At the r²SCAN level, the (010) surface of SrNd3Os4Si12 (Imm2) shows a work function of 4.3 eV.
According to the study of adsorption in the RPA (on RPBE's orbitals and structures), the (0001) surface of RePt3 (R-3m) (sites: 2) has an energy of CO on one atom less that at its best other site, in the RPA of -0.02 eV.
At the r²SCAN level, Li2Be7Nb2O11 (R3m) shows a volume of 8 Å³/atom.
According to r2SCAN+rVV10, Li1 Mg2 S8 Tl1 Zn4 (Pmn2₁, #31) has a volume of 21 Å³/atom.
At the r²SCAN level, interstitial H in Sc6Ti20WC26 (Imm2) shows a binding energy of one added H atom of 1.61 eV, a volume that one added H atom takes up of -0.6 Å³ and a change of the cell's net moment with one H atom added of -1.02 μB.
According to r²SCAN, the As1 Fe1 Hf1(001) surface (Pnma, #62) has a surface energy of 1.7 J/m2.
At the HSE06 level, Mg2 O7 Pa2 (Fd-3m, #227) shows a calculated band gap of 4.0 eV.
According to r2SCAN+rVV10, Nd7B8C8Te2SeS2 (P1) (remark: 4f moments left out) has a net magnetic moment of 0.0 μB/atom.